{"compound": "BiInO2", "space_group": "P2_1/m, No. 11", "method": "r2SCAN+rVV10", "total magnetic moment per atom [Bohr magnetons per atom]": 0.0}
{"compound": "Sc5Ni2", "space_group": "C2/c, No. 15", "method": "r2SCAN", "total magnetic moment per atom [Bohr magnetons per atom]": 0.0}
{"compound": "AgHgS", "space_group": "C2/m", "method": "HSE06", "total magnetic moment per atom [Bohr magnetons per atom]": 0.0}
{"compound": "HfRhSi", "space_group": "Pnma, No. 62", "method": "r2SCAN", "total magnetic moment per atom [Bohr magnetons per atom]": 0.0}
{"compound": "TiSe5", "space_group": "Cmcm, No. 63", "method": "rev-vdW-DF2", "total magnetic moment per atom [Bohr magnetons per atom]": 0.0}
{"compound": "YCu4Al2", "space_group": "I4/mmm", "method": "r2SCAN", "total magnetic moment per atom [Bohr magnetons per atom]": 0.0}
{"compound": "lanarkite-type dilead molybdate", "method": "r2SCAN", "total magnetic moment per atom [Bohr magnetons per atom]": 0.0}
{"compound": "thallium bismuth selenide (TlBiSe2)", "space_group": "R-3m, No. 166", "method": "r2SCAN", "total magnetic moment per atom [Bohr magnetons per atom]": 0.0}
{"compound": "CuBeGaSe3", "space_group": "Cc, No. 9", "method": "r2SCAN", "total magnetic moment per atom [Bohr magnetons per atom]": 0.0}
{"compound": "MnNi6As", "space_group": "P4/mmm, No. 123", "method": "r2SCAN+rVV10", "total magnetic moment per atom [Bohr magnetons per atom]": 0.9}
{"compound": "K3TaO4", "space_group": "Fmm2, No. 42", "method": "HSE06", "total magnetic moment per atom [Bohr magnetons per atom]": 0.0}
{"compound": "CuNiS2", "space_group": "P3m1, No. 156", "method": "r2SCAN+rVV10", "total magnetic moment per atom [Bohr magnetons per atom]": 0.3}
{"compound": "YCu4P3", "space_group": "P4/nmm, No. 129", "method": "r2SCAN", "total magnetic moment per atom [Bohr magnetons per atom]": 0.0}
{"compound": "Ta2NbPt3", "space_group": "Pmma", "method": "r2SCAN", "total magnetic moment per atom [Bohr magnetons per atom]": 0.0}
{"compound": "GaTeCl", "space_group": "Pnnm, No. 58", "method": "rev-vdW-DF2", "total magnetic moment per atom [Bohr magnetons per atom]": 0.0}
{"compound": "Ba2Ni2Cu", "space_group": "R-3m, No. 166", "method": "r2SCAN+rVV10", "total magnetic moment per atom [Bohr magnetons per atom]": 0.0}
{"compound": "KLaO2", "space_group": "R-3m, No. 166", "method": "HSEsol", "total magnetic moment per atom [Bohr magnetons per atom]": 0.0}
{"compound": "Y6TeO12", "space_group": "R-3", "method": "r2SCAN", "total magnetic moment per atom [Bohr magnetons per atom]": 0.0}
{"compound": "Sb2AsS2", "space_group": "C2/m, No. 12", "method": "HSE06+D3", "total magnetic moment per atom [Bohr magnetons per atom]": 0.0}
{"compound": "tricalcium phosphate (Ca3(PO4)2)", "space_group": "R-3, No. 148", "method": "r2SCAN", "total magnetic moment per atom [Bohr magnetons per atom]": 0.0}
{"compound": "YAl3Ge3", "space_group": "P6_3mc, No. 186", "method": "r2SCAN", "total magnetic moment per atom [Bohr magnetons per atom]": 0.0}
{"compound": "Er2SI2", "space_group": "R-3m", "method": "rev-vdW-DF2", "remark": "4f moments left out", "total magnetic moment per atom [Bohr magnetons per atom]": 0.0}
{"compound": "Ca3GaN3", "space_group": "P6_3/m, No. 176", "method": "HSE06", "total magnetic moment per atom [Bohr magnetons per atom]": 0.0}
{"compound": "Sn(CO3)2", "space_group": "Pa-3", "method": "r2SCAN", "total magnetic moment per atom [Bohr magnetons per atom]": 0.0}